Q: What does r²SCAN give for Sr$_7$Sb$_2$O$_{12}$ (R32, no. 155)?
A: The formation energy from the elements is -2.7 eV atom⁻¹.

Q: What does r²SCANh give for TlAg$_7$CuMg$_{16}$Ga$_7$S$_{32}$ (P$\bar{4}$2m, no. 111)?
A: The formation energy from the elements is -1.1 eV atom⁻¹.

Task: estimate the r²SCAN result for PdAu$_3$Re$_4$N$_8$ (P6$_3$/mmc, no. 194).
Answer: formation energy from the elements -0.1 eV atom⁻¹

Q: What does r²SCAN give for Sr$_8$Hf$_3$Ge$_5$O$_{24}$ (I4/mmm, no. 139)?
A: The formation energy from the elements is -2.9 eV atom⁻¹.

Q: What does r²SCAN give for LiZn$_2$GaO$_4$ (Pmn2$_1$, no. 31)?
A: The formation energy from the elements is -1.9 eV atom⁻¹.

Q: What does r²SCAN give for Ra2CeRuO6 (Fm-3m)?
A: The formation energy from the elements is -2.7 eV atom⁻¹.

Q: What does r²SCAN+rVV10 give for Cu3Al5As2Se6 (I-43m)?
A: The formation energy from the elements is -0.7 eV atom⁻¹.

Q: What does r²SCAN give for TiNb10VB24 (P-3m1)?
A: The formation energy from the elements is -0.8 eV atom⁻¹.

Q: What does r²SCAN+D4 give for Nd7O8Te2 (I4mm)?
A: The formation energy from the elements is -3.2 eV atom⁻¹.

Task: estimate the r²SCAN result for Ta6Ru6SiTe23 (Cm).
Answer: formation energy from the elements -0.4 eV atom⁻¹

Task: estimate the r²SCANh result for Na$_2$Ra$_3$HgAs$_2$S$_2$ (P$\bar{3}$m1, no. 164).
Answer: formation energy from the elements -1.3 eV atom⁻¹

Task: estimate the r²SCAN result for Gd$_{16}$Si$_8$O$_{37}$ (P1, no. 1).
Answer: formation energy from the elements -3.5 eV atom⁻¹

Q: What does r²SCAN give for Ba$_7$ZnIr$_8$F$_{48}$ (P1, no. 1)?
A: The formation energy from the elements is -2.6 eV atom⁻¹.

Task: estimate the r²SCAN result for La$_3$NiAlS$_7$ (P6$_3$, no. 173).
Answer: formation energy from the elements -2.0 eV atom⁻¹

Q: What does r²SCAN+rVV10 give for GaAlAs$_2$O$_8$ (P$\bar{1}$, no. 2)?
A: The formation energy from the elements is -2.0 eV atom⁻¹.

Task: estimate the optB88-vdW result for Er9Zr2Co2Ni6Bi11 (C2).
Answer: formation energy from the elements -0.7 eV atom⁻¹

Task: estimate the r²SCAN result for Zr$_8$C$_7$Te$_2$ (P$\bar{3}$m1, no. 164).
Answer: formation energy from the elements -1.0 eV atom⁻¹

Q: What does r²SCANh give for PbZn$_{15}$Sn$_{16}$O$_{48}$ (R3, no. 146)?
A: The formation energy from the elements is -1.7 eV atom⁻¹.

Q: What does r²SCAN give for AuHg (Pm$\bar{3}$m, no. 221)?
A: The formation energy from the elements is 0.1 eV atom⁻¹.

Task: estimate the r²SCAN result for La2Hf3Nb2N7 (Pm).
Answer: formation energy from the elements -1.6 eV atom⁻¹

Task: estimate the r²SCAN result for NbIr3Au2 (P-3m1).
Answer: formation energy from the elements -0.3 eV atom⁻¹

Task: estimate the r²SCAN result for Pd$_5$Hg$_2$Sb (P4/mmm, no. 123).
Answer: formation energy from the elements -0.3 eV atom⁻¹

Q: What does r²SCAN give for Ti$_9$GeS$_{16}$ (C2/m, no. 12)?
A: The formation energy from the elements is -1.5 eV atom⁻¹.

Q: What does r²SCANh give for Bi23AuAl8O48 (Pm)?
A: The formation energy from the elements is -1.6 eV atom⁻¹.